LaTlGeS4 [P21/m, No. 11] by r2SCAN+rVV10 => electron band mass 0.69 m_e
GaZn4Pd3La2 [P-4m2, No. 115] by DFT (r2SCAN) => mean atomic volume 19 Å³ per atom
CrLaO3 [R-3c, No. 167] by r2SCAN+U => largest spin magnetic moment in an atom-centered sphere 2.37 μ_B, average spin splitting within 1 eV below the valence band maximum 0.025 eV, average spin splitting in the lowest 1 eV of unoccupied states 0.013 eV, min E(other magnetic orders) − min E(altermagnetic orders) 19 meV per magnetic atom [measured: CrLaO3 (orthorhombic perovskite, Pnma): ordered moment = 2.5 μB (for Cr, neutron diffraction)]
Ga4Y3Si2 [C2/m, No. 12] by DFT (r2SCAN) => ρλ product along the least favorable axis 30.0 ×10⁻¹⁶ Ω m²
K3NiBrF6 [P4/mbm] by r2SCAN+U => calculated minimum vertical gap between the valence and conduction bands 1.42 eV
Ga2VTi5 [P-4m2, No. 115] by DFT (r2SCAN) (remark: metallic, and in good metals electrons carry most of the heat) => bulk-to-shear modulus ratio 1.84, longitudinal wave speed c_L 6.07 km s⁻¹, shear sound velocity 3.41 km s⁻¹, mean sound velocity v_m 3.79 km s⁻¹, Debye temperature θ_D 449 K, κ_L,min 1.1 W/m·K
Li3Y2BiSe6 [C2/m] by DFT (r2SCAN) => distance between the nearest lithium and selenium atoms 2.81 Å, distance between the nearest yttrium and selenium atoms 2.86 Å, distance between the nearest bismuth and selenium atoms 2.92 Å
PaAgTl2S4 [P2/m, No. 10] by r2SCAN+rVV10 => mean atomic volume 25 Å³ per atom
Mo5B2P [I4/mcm, No. 140] by DFT (r2SCAN) => calculated energy band gap 0.0 eV
ZnMn2 [I4/mmm, No. 139] by DFT (r2SCAN) => average atomic basin volume of manganese from Bader analysis 13.7 Å^3, average atomic basin volume of zinc from Bader analysis 15.4 Å^3
Ga2Ir4SrGe4 [I-42m, No. 121] by DFT (r2SCAN) => in-plane electron effective mass m*_ab 0.70 m_e, electron effective mass along [001] 0.59 m_e
La2RaF8 [C2/m, No. 12] by DFT (r2SCAN) => energy above the ground-state hull 13 meV/atom, E_coh per atom 5.86 eV atom⁻¹, crystallographic density D_x 6.01 g/cc, formation energy with SOC -4.375 eV atom⁻¹